Calculated properties

Mo(110), with half a layer of O in threefold hollows (2×1), Mo atom (in ClMoO2; bonded to 2 O and Cl, and to O and Mo of the surface) of the adsorbed product of the step MoO2Cl2 → MoO2Cl* + Cl*, coverage 0.89 per nm² / r2SCAN+rVV10 (remark: the product may have lower forms) / shortest bond length Mo-O: 1.75 Å / longest bond length Mo-O: 1.87 Å / bond length Mo-Cl: 2.28 Å / bond length Mo-O (to the surface): 2.05 Å / bond length Mo-Mo (to the surface): 2.57 Å / height above the adsorbate-free surface's top heavy atom: 1.1 Å
solid Co(C15H23Si2)(cod) (C15H23Si2 has SMILES C[Si](C)(C)c1cc([Si](C)(C)C)[c-]2ccccc12), molecular solid crystallizing in P21/c, primitive cell containing 4 formula units / rev-vdW-DF2 / mean Co-C bond length: 2.069 Å / shortest intermolecular H-H contact: 2.13 Å / shortest intermolecular C-H contact: 2.71 Å / shortest intermolecular C-C contact: 3.49 Å
reaction Rh(C2H4)2(Cp)* → Rh(C2H4)(Cp)* + C2H4* on Rh(211) precovered with 7.9 NH per nm², cell cross-section 1.78 nm^2 / harmonic transition-state theory on rev-vdW-DF2 (remark: this method missed its lab check on clean surfaces' barriers; the layer rearranges into a higher form than its reference, and a lower one may exist; may be too fast, as any rise to the separated fragments isn't counted) / log10 of the forward rate constant in s⁻¹ (200 °C): 1.7 / log10 of the forward rate constant in s⁻¹ (300 °C): 3.3 / log10 of the forward rate constant in s⁻¹ (400 °C): 4.4
Si(100)-(2×1):F with one F on each dimer atom, etch step (*Si)SiF3 + Cl(g) → *Si• + SiClF3(g) (Cl• breaking the last Si-Si back bond; once the site has reacted with 2 F2), 1.18 nm^2 surface supercell / r2SCAN+rVV10 (remark: without the halogen atom's spin-orbit coupling) / zero-point correction to the transition-state energy (relative to the separated reactants): 0.00 eV / zero-point correction to the adsorption energy before reaction: 0.01 eV / zero-point correction to the reaction energy (from the separated reactants to the separated products): 0.01 eV
Ti adatom on Ti(0001), ε_biax = +3% / transition-state theory on PBEsol (remark: not checked against measurements; only a scale, as the barrier is under 3 kT) / rate per path of hopping in the easiest direction (25 °C): 9.2e+10 s⁻¹ / rate per path of hopping in the easiest direction (100 °C): 1.6e+11 s⁻¹ / rate per path of hopping in the easiest direction (250 °C): 2.9e+11 s⁻¹ / rate per path of hopping in the easiest direction (400 °C): 4.1e+11 s⁻¹
zirconium silicate (space group I41/amd, no. 141), F-Al pair (FO–AlSi), ground-state structure at each charge state q / HSEsol (remark: not checked against measurements) / relaxation volume (charge 0): 4.1 Å³ / slope of the formation energy with tensile biaxial strain in the (001) plane (charge 0): -27 meV/% / slope of the formation energy with tensile strain under uniaxial stress along [100] (charge 0, minimum over orientations): -41 meV/% / slope of the formation energy with tensile strain under uniaxial stress along [100] (charge 0, maximum over orientations): 15 meV/%
gaseous cyclo[C(CH2CH3)(SiCl3)CHCHCHCH], 10 Pa in 100 Pa of N2 / unimolecular rate theory on CCSD(T)//PBE0-D3(BJ) (remark: the same calculation in ωB97M-V missed its lab check on main-group rates; faster routes may be missing) / log10 of an upper bound on the total one-step unimolecular decomposition rate in s⁻¹ (400 °C): -2.2
wurtzite Al0.67Sc0.33N(0001) grown on Pt(111) and capped with W(110), under short-circuit conditions, 8 cation planes thick, ordered alloy with zigzag chains of the rarer cation, fcc Pt and bcc W strained to fit the film, abrupt single-domain model, polarized toward the top interface / r2SCAN+rVV10 (remark: not checked against measurements; an electrode reconstructed) / out-of-plane polarization in the film's middle as a share of the bulk's: 98 %
zincblende gallium arsenide (space group F-43m, no. 216), vacancy-Ga pair (VAs–GaAs), charge +2, spin 1/2, about Cs symmetry, nucleus: Ga with 1 Ga at 2.35 Å and 2 As at 2.43 to 2.44 Å, 2.35 Å from the atom with the most spin / r2SCAN on HSE06 geometries (remark: probably depends on the cell's size; the isotropic part lacks core polarization; in a test radical the isotropic part was over 25% off the all-electron value) / isotropic ⁶⁹Ga hyperfine coupling a: -47.3 MHz / axial ⁶⁹Ga hyperfine coupling b (A∥ = a + 2b): -0.94 MHz
monoclinic zirconium dioxide, Mg-Mg pair (MgZr–MgZr), ground-state structure at each charge state q / HSE06 (remark: not checked against measurements) / change in formation energy at a hydrostatic volume change of -1.5% (charge -2, Fermi level at the valence band top): -5 meV / change in formation energy at a hydrostatic volume change of +1.5% (charge -2, Fermi level at the valence band top): 50 meV / change in formation energy at -2% biaxial strain in the (001) plane (charge -2, Fermi level at the valence band top): 115 meV / change in formation energy at +2% biaxial strain in the (001) plane (charge -2, Fermi level at the valence band top): -101 meV / change in formation energy at -1% strain under uniaxial stress along [100] (charge -2, Fermi level at the valence band top): 83 meV / change in formation energy at +1% strain under uniaxial stress along [100] (charge -2, Fermi level at the valence band top): -76 meV
the reaction cyclo[CCH(O)CHCHCH]* → cyclo[CCHCHCHCH]* + O* on Cu(111) / harmonic transition-state theory on r2SCAN+rVV10//rev-vdW-DF2 (remark: the same calculation in rev-vdW-DF2 missed its lab check on barriers) / log10 of the forward rate constant in s⁻¹ (200 °C): 6.2 / log10 of the forward rate constant in s⁻¹ (300 °C): 7.4 / log10 of the forward rate constant in s⁻¹ (400 °C): 8.2 / log10 of the backward rate constant in s⁻¹ (300 °C, per site at unit coverages): 3.3
SiH3Br* → SiH2Br* + H* on Si-terminated HfSi(210) (b < c < a) / harmonic transition-state theory on r2SCAN+rVV10//rev-vdW-DF2 (remark: the same calculation in rev-vdW-DF2 missed its lab check on barriers; it probably has a faster way to split) / log10 of the forward rate constant in s⁻¹ (200 °C): 9.4 / log10 of the forward rate constant in s⁻¹ (300 °C): 10.1 / log10 of the forward rate constant in s⁻¹ (400 °C): 10.6 / log10 of the backward rate constant in s⁻¹ (300 °C, per site at unit coverages): 10.4 / log10 of the reaction probability per collision from the gas (300 °C): 0.0